bixbyite Yb2O3: calculated and measured properties

### Shear modulus
| source | value | notes |
|---|---|---|
| r2SCAN | 69 GPa | calculated |
| measured | 76 GPa | cubic |
| measured | 72.89 GPa | Mn2O3 type, polycrystal, 298 K, resonance |